According to GGA-PBEsol, Mn5Ga in Cmmm has a formation energy of -0.07 eV atom⁻¹. According to MS-PBEl, CsTaCl6 in R-3 has a formation energy of -1.56 eV atom⁻¹. Experiment gives CsTaCl6 (phase not stated) a formation enthalpy of -1410 kJ/mol (single crystal, 298 K). According to SevenNet-l3i5 (machine-learned potential), ordered Ba0.5Sr1.5Cd2Bi2S in Amm2 has a formation energy of -0.62 eV atom⁻¹. At the DFT-LDA level, MnNi2Al4 in R-3m (remark: doubtful: it includes the strain energy of another functional's geometry) shows a formation energy of -0.50 eV atom⁻¹. According to r2SCAN+D3(BJ), PtNb2S6 in C2/m has a formation energy of -0.94 eV atom⁻¹. At the vdW-DF2 level, Ba2Sr2SnS5 in P1 (P1 ordering, 50% unlike pairs) (remark: doubtful: it includes the strain energy of another functional's geometry) shows a formation energy of -2.02 eV atom⁻¹. According to optPBE-vdW, Mg2RhCuO6 in R3 (remark: doubtful: it includes the strain energy of another functional's geometry) has a formation energy of -1.59 eV atom⁻¹. At the PET-MAD-S 1.6 (machine-learned potential) level, Cu5In4 in I4/mmm shows a formation energy of 0.07 eV atom⁻¹. According to DFT-LDA, FeHf2Si2 in Immm (remark: doubtful: it includes the strain energy of another functional's geometry) has a formation energy of -0.87 eV atom⁻¹. At the MACE-MPA-0 (machine-learned potential) level, InAlGe2O7 in C2/m shows a formation energy of -2.09 eV atom⁻¹. According to DFT-LDA, WTiSe4 in Cmmm has a formation energy of -0.53 eV atom⁻¹. According to HSE, NaHF2 in R-3m has a formation energy of -2.34 eV atom⁻¹. When it is measured, the formation enthalpy is -906 kJ/mol, or -2.35 eV/atom (298 K). According to optB88-vdW, CsKNaYCl6 in F-43m has a formation energy of -2.41 eV atom⁻¹. At the rSCAN level, HfZr2PtAu2Al3 in Amm2 (remark: doubtful: it includes the strain energy of another functional's geometry) shows a formation energy of -0.88 eV atom⁻¹. At the r²SCAN level, Hf2WCo3AlGe2 in Pm shows a formation energy of -0.29 eV atom⁻¹. At the DFT-LDA level, V6GaFe in Pm-3 (remark: doubtful: it includes the strain energy of another functional's geometry) shows a formation energy of -0.22 eV atom⁻¹.